First-principles data

* hydroxylated α-Al$_2$O$_3$(0001) (15.3 bridging OH/nm²), band of the antisymmetric Al-O stretch of O bonded to two Al and Hf (mixed with the skeletal bend at Al bonded to six O; antisymmetric Al-O stretch of OH bonded to two Al; one mode per cell) at the reacting site after the step O-H* + Hf(OMe)4 → O-Hf(OMe)3* + MeOH, supercell cross-section 1.4 nm²: DFT (PBEsol) (remark: not checked against measurements; the product may have lower forms; less sure, as it couples to atoms that were held; rough, from few k-points) infrared intensity (per cell, summed over both in-plane directions) 140 km/mol
* otherwise H-passivated (110) surface of Si, band of the Si-H stretch of SiH bonded to three Si (2 modes per cell) beside the reacting site before the step SiH3CH3(g) → SiH3* + CH3* (at two bonded surface atoms (bare Si and bare Si)), supercell cross-section 1.3 nm²: DFT (PBEsol) (remark: not checked against measurements) infrared intensity (per cell, field normal to the surface) 12 km/mol